Formula; Symmetry; System; Functional; Remark; Result; expt.
LaBi2; Cmce, No. 64; -; r²SCAN; -; average volume per atom 33.6 A^3/atom; -
LuTaP2; P63/mmc, No. 194; -; r²SCAN; -; "shear elastic modulus 88 GPa; Young's modulus (Y) 218 GPa"; -
ScTa3S6; P6322, No. 182; -; HSE06; -; computed E_g 0.61 eV; -
LuPt2CdBi2; I-42d; -; r²SCAN+rVV10; -; incompressibility 103 GPa; -
LiMg2Ga4; I4/mmm, No. 139; -; r²SCAN; -; computed E_g 0.00 eV; -
Cu2Ti3O8; C2/m, No. 12; -; r²SCAN+U; without LO-TO splitting; highest optical phonon frequency at Γ 707 cm-1; -
ZrRhIn; P-62m; (10-10) surface; r²SCAN; -; surface formation energy 1.63 J/m2; -
Cs2PtTe4Se12; P-4b2, No. 117; -; r²SCAN+rVV10; -; formation energy from the elements -0.32 eV/atom; -
Fe2IrAu5; P4/mmm, No. 123; -; PBEsol; -; "lowest principal resistivity ρ_min at 300 K (phonon scattering only) 16.67 uOhm cm; unsigned mean current spin polarisation with phonon scattering alone 0.00 %; highest spin polarisation of the phonon-limited conductivity along any direction 0.00 %"; -
Lu2O3; C2/m, No. 12; -; r²SCAN0; -; "computed minimum vertical gap between the valence and conduction bands 6.63 eV; crystallographic density D_x 10.27 g cm⁻³"; "Lu2O3 (bixbyite, Ia-3): density 9.39 g/cm³ (single crystal); Lu2O3 (cubic, Ia-3): band gap 5.8 eV"
In9O8; Fm-3m, No. 225; (100) facet; r²SCAN; -; surface formation energy 0.53 J/m2; -
SrZn2O3; Imm2, No. 44; -; r²SCAN, for one domain at 0 K; -; absolute value of the piezoelectric charge constant d_33 along the c axis 38.3 pC/N; -